HSE predicts that an O vacancy with added 2 H near the interface of amorphous Al2O3 on amorphous In3GaZn2O8 (0.4 Å into the amorphous In3GaZn2O8 from interface 1) (remark: one site in one model; one charge is only metastable; the glass itself may hold the carrier; this method missed its lab check) has a defect level (+2/0) above E_V of a-In₃GaZn₂O₈ of 3.03 eV.

HSE gives interstitial H atom in the vicinity of the a-HfO₂/a-In₃GaZn₂O₈ interface (3.0 Å into the amorphous In3GaZn2O8 from interface 1, bonded to 1 O at charge +1, bonded to 1 Hf + 1 Zn at charge -1) (remark: one site in one model; a metastable level; its depth differs with its charge; this method missed its lab check) a defect level (0/-1) above E_V of a-In₃GaZn₂O₈ of 1.12 eV, a trap depth below the conduction band of amorphous In₃GaZn₂O₈, 0/-1 transition of 1.15 eV, a defect level (0/-1) above E_V of a-HfO₂ of 1.41 eV and a trap depth below the conduction band of amorphous HfO₂, 0/-1 transition of 4.14 eV.